DFT results

## Na4LiAu3O4 (Pmn21)
DD-r2SCANH with spin-orbit coupling results
E_g^dir − E_g (DD-r2SCANH): 0.43 eV

## MgZnTi2O6 (R3)
DD-r2SCANH with spin-orbit coupling results
E_g^dir − E_g (DD-r2SCANH): 0.06 eV